Simulation summary

With optB88-vdW//rev-vdW-DF2, we obtain for Al(CH3)2Cl* → Al(CH3)Cl* + CH3* over RhAl(110) terminated by Al and Rh, CH2CHCH2 precoverage 3.0 nm⁻² (cell cross-section 1.01 nm^2) (remark: the same calculation in rev-vdW-DF2 missed its lab check on clean surfaces' barriers; the barrier may be too high, as the path starts above the reactants' lowest state) a forward barrier E_a,fwd, referenced to the adsorbed reactant of 0.84 eV, an E_TS relative to the gas-phase reactant of -0.68 eV and a change in transition-state energy from the clean surface, with both energies relative to the gas of 0.88 eV.

With DD-PBE0 on HSE06 geometries, we obtain for the Sc_Al–O_N center in wurtzite aluminium nitride (charge 0, spin 1/2, about C1 symmetry, nucleus: Sc with 3 N at 2.02 to 2.13 Å and 1 O at 2.14 Å, part of the defect and with the most spin) (remark: not checked against measurements) a C_Q(⁴⁵Sc) of 23.0 MHz.

With GGA-PBEsol, we obtain for cobalt monoaluminide [Pm-3m, no. 221] (constant hydrostatic P = 4 GPa, tension ∥ [100], other σ_ij relaxed, σ and ε referenced to the state under P alone) (remark: past the first instability in r2SCAN) a tensile stress (true) at 57.5% extension of 49.8 GPa, a tensile stress (true) at 60% extension of 50.2 GPa, a tensile stress (true) at 62.5% extension of 50.3 GPa, a tensile stress (true) at 65% extension of 50.2 GPa, a tensile stress (true) at 67.5% extension of 49.8 GPa and a tensile stress (true) at 70% extension of 49.1 GPa.

With one-shot HSE06 on r2SCAN+rVV10 orbitals and geometries, we obtain for a slab model of the antipolar orthorhombic Pbca ZrO2 (001) surface (free-standing, 6 cation layers) (indices referred to a 10.1 × 5.3 × 5.1 Å cell, clean surfaces, 2 La substituting for Zr and 1 O vacancy per 53 Å² surface cell, dopants in the top cation layer) (remark: not checked against measurements) a La solution energy with hexagonal La2O3 as reactant and monoclinic ZrO2 as product of -0.786 eV per La.

Calculations on gaseous Ta(CH3N(CH3)NH)((CH3)3CN)(N(CH3)2)2 with ωB97X-D3(BJ) yield a net dipole moment of 3.26 D.

With HSE, we obtain for an O vacancy near the interface of SiO2-on-Si(001) (structure model 3) (5.7 Å into the amorphous SiO2 from interface 1, total charge +1, reaction: Si-H-Si → Si-Si + H on a nearby anion) (remark: one path at one site in one model; not checked against measurements) a forward reaction barrier of 2.49 eV, a reverse barrier of 1.82 eV and an energy difference between final and initial states, E_f − E_i of 0.67 eV.

With r²SCAN, we obtain for a Ga dangling bond (backed by three N) near the interface of Si3N4 on the polar faces of GaN (0.6 Å into the GaN from interface 1, the Ga face, (0001), of GaN against Si3N4, total charge 0, reaction: Ga• + HF → Ga-F + H) (remark: one path at one site in one model; the released atom ends up bonded, not free; an end point may not be fully relaxed; not checked against measurements) a formation energy of the initial state from the neutral dangling bond and gas-phase HF of 0.57 eV.

With rev-vdW-DF2, we obtain for the reaction NbF5* → NbF4* + F* on Si-terminated NbSi2(10-12) precovered with 3.3 N(CH3)2 per nm² (1.53 nm² cell) (remark: the surface itself rearranges; the search may have missed a lower arrangement of the layer) a d_TS(Nb-F), breaking bond of 2.56 angstrom, an absolute value of the transition-state imaginary frequency, frozen slab of 64 1/cm, a Q_ads^TS (Bader, net) of -2.12 e and a zero-point energy correction to the forward activation energy of -0.01 eV.

Calculations on an unsaturated bond on a Ge atom bonded to three other Ge atoms, close to the interface of SiO2 on Ge(001) (0.7 Å into the Ge from interface 1, total charge 0, reaction: Ge• + HCl → Ge-Cl + H) with r²SCAN (remark: one path at one site in one model; the released atom ends up bonded, not free; an end point may not be fully relaxed; not checked against measurements) yield a formation energy of the final state from the neutral dangling bond and gas-phase HCl of 0.25 eV.

Calculations on a ZrSSe (Se-Zr-S from the bottom) on SnSe2 bilayer as its top layer slides from the AbC AbC into the AbC BcA stacking (stacking order: bottom → top, anions: uppercase, in-plane lattices: strained to match) with HSE06-D3(BJ) on r2SCAN+rVV10 geometries (remark: not checked against measurements) yield a shift in the vacuum electrostatic potential step, Δ(V_above − V_below) of 49.7 mV and a half the magnitude of the change in 2D out-of-plane polarization on switching of 0.220 pC/m.

Calculations on a C atom (in C6H18HfN3; bonded to 3 H and N; one of 6 alike) of the adsorbed product of the step O-H* + Hf(NMe2)4 → O-Hf(NMe2)3* + HNMe2 on β-Si3N4(0001) with 6.0 OH and 6.0 NH per nm² (coverage 0.67 per nm²) with HSE06 ΔSCF on r2SCAN+rVV10 geometries (remark: not checked against measurements; the surface is metastable, as it has a lower form; the product may have lower forms) yield a core-level C 1s binding-energy shift relative to C bonded to 3 H and N in gaseous Hf(NMe2)4, a mean over 8 such atoms of 0.13 eV.

Calculations on the first transition state in the aqueous cleavage of the Si-O bond of Si(OSiH3)3-OH (a cluster model of SiO2) by HO2⁻ (keeping its O-O bond) (3 further explicit waters, etchant at 1 mol/L, associative path; at this point: Si-O forms) with ωB97M-V/SMD//B3LYP-D4 yield a Wiberg index of the developing Si···O bond of 0.18.

Calculations on polar orthorhombic (Pca21) ZrO2 with Ti on 12.5% of the cation sites ((001) film at 0% biaxial strain, one quasi-random Zr28Ti4O64 cell, uniform polarization reversal through the tetragonal structure) with HSE06 on r2SCAN+rVV10 geometries yield a theoretical E_g (at the transition state) of 4.73 eV.

Calculations on a single Pt adatom on Ir(111) under 1.5% of biaxial tension with RPBE (remark: not checked against measurements) yield a ΔE_hop, easy direction of 0.233 eV.

Calculations on Ti_Hf in hafnon (hafnium orthosilicate) (N↑ − N↓ equivalent to 1 μB at q = +1 and 0 μB at q = 0) with HSE (remark: from an extrapolated curve; such values missed their lab check) yield a reorganisation energy λ for q = +1, starting at the q = 0 equilibrium geometry of 1.14 eV and a S_HR in charge state +1, from the geometry of charge state 0 of 31.

With HSE, we obtain for the Y_Hf–F_O center in hafnium zirconate [Pc, no. 7] (ordered phase of the alloy, minimum-energy defect configuration at each q) (remark: not checked against measurements) a ΔE^f (q = -2, E_F = E_v, hydrostatic, ΔV/V_0 = -1.5%) of 239 meV, a ΔE^f (q = -2, E_F = E_v, hydrostatic, ΔV/V_0 = +1.5%) of -228 meV, a change in defect formation energy at -2% biaxial strain in the (001) plane for charge state -2, with the Fermi level at the VBM of 184 meV, a change in defect formation energy at +2% biaxial strain in the (001) plane for charge state -2, with the Fermi level at the VBM of -284 meV, a strain-induced shift in formation energy for charge state q = -2 with E_F at the valence band maximum, uniaxial stress along [100], ε = -1% of -14 meV and a strain-induced shift in formation energy for charge state q = -2 with E_F at the valence band maximum, uniaxial stress along [100], ε = +1% of 10 meV.

Calculations on a Ga atom (neighbours O at 1.82, 1.85 and 1.87 Å; H at 1.57 Å; nearest metal In at 3.24 Å; 1.57 Å from the defect) at interstitial H (charge -1; as H on metal; nearest metals Ga at 1.6 Å, In at 2.4 Å, In at 3.1 Å, In at 3.3 Å and Ga at 3.6 Å) in amorphous In-Ga oxide (In:Ga = 3:1) with r2SCAN ΔSCF (remark: not checked against measurements; a learned potential made the glass; usually not the lowest form at this charge; includes a lasting rearrangement of the glass; without the cell's charged background, about 0.2 eV higher per unit of positive charge) yield a Ga 2p binding energy relative to the average for gallium in the defect-free film of 0.07 eV.

With HISS, we obtain for a vacancy of As in zinc-blende AlAs [F-43m] (net spin 1 μB at charge 0 and 0 μB at charge -1) (remark: one charge is never the lowest (negative U); such values missed their lab check) a vertical emission energy for recombination of a conduction band electron with the defect in charge state 0 of 0.24 eV, a vertical defect-to-conduction-band transition energy, initial charge -1 of 1.45 eV, a photon energy of vertical emission on hole capture at charge -1, if radiative of 0.92 eV and a vertical hole photoionization energy of the defect in charge state 0 of 2.14 eV.

With r²SCAN, we obtain for an In atom (with a share of the trapped electrons; neighbours O at 2.08, 2.19, 2.25 and 2.64 Å; nearest metal Ga at 2.58 Å; 3.75 Å from the defect) at interstitial H (charge -1; as a hydroxyl; nearest metals Zn at 2.4 Å, Ga at 2.5 Å, Ga at 2.5 Å, Ga at 2.6 Å and Zn at 3.3 Å) in amorphous In-Ga-Zn oxide (In:Ga:Zn = 2:1:3) (remark: such values missed their lab check, which had only other elements; a learned potential made the glass; metals trap two of the electrons, and in HSE06 such forms are almost never as stable as charge +1; includes a lasting rearrangement of the glass) a ¹¹⁵In NQCC (C_Q) of -471 MHz and a quadrupolar asymmetry parameter η_Q of 0.44.

Calculations on Mg on Si's site next to a vacancy of Si in 4H-SiC [P63mc] (on the quasi-cubic site of Si and the quasi-cubic site of Si, net spin 0 μB at charge 0 and 1 μB at charge -1, in a metastable form at charge -1) with DD-r2SCAN + one-dimensional multiphonon theory with HSE06 coupling (remark: the same atoms are lower as another defect; the spin is unsure; may be a broken-symmetry spin state; from an extrapolated curve; other routes probably dominate; such values missed their lab check badly, and real capture can be far faster) yield a hole capture cross section by direct multiphonon emission at room temperature for the defect in charge state -1 of 2.7e-21 cm².

Calculations on the gas-phase reaction e + Y(NCO)3 → NCO⁺ + Y(NCO)2 + 2e with ωB97M-V//ωB97X-D3(BJ) (remark: not checked against measurements) yield a reaction threshold energy from thermochemistry at 0 K of 16.99 eV.

Calculations on F_i in c-indium sesquioxide (N↑ − N↓ equivalent to 2 μB at q = +1 and 1 μB at q = 0) with DD-r2SCAN + one-dimensional multiphonon theory with HSE06 coupling (remark: the same atoms are lower as another defect; from an extrapolated curve; other routes probably dominate; such values missed their lab check badly, and real capture can be far faster) yield an electron capture cross-section σ_n at room temperature via direct multiphonon emission, defect charge q = +1 before capture of 6.4e-21 cm².

Calculations on SnO2 [P42/mnm] (rutile-type structure, in tension along [001], other stresses relaxed) with r²SCAN (remark: past the first instability in r2SCAN) yield a separation of the tin–oxygen neighbours most extended by the load at 22.5% applied tensile strain of 2.301 angstrom, a separation of the tin–oxygen neighbours most extended by the load at 25% applied tensile strain of 2.332 angstrom, a separation of the tin–oxygen neighbours most extended by the load at 27.5% applied tensile strain of 2.363 angstrom, a separation of the tin–oxygen neighbours most extended by the load at 30% applied tensile strain of 2.395 angstrom, a separation of the tin–oxygen neighbours most extended by the load at 32.5% applied tensile strain of 2.428 angstrom and a separation of the tin–oxygen neighbours most extended by the load at 35% applied tensile strain of 2.461 angstrom.

With ωB97X-D3(BJ) (ωB97X-V for some structures), we obtain for WH2(O)Cl2 + SiH4 → WH3(O)Cl + SiH3Cl (gas-phase ligand exchange) a S(TS) − S(separated reactants) at 298 K and 1 bar on the singlet spin surface of -147.6 J/(mol K) and a zero-point energy correction to the activation enthalpy from separated reactants (singlet pathway) of 7.2 kJ mol⁻¹.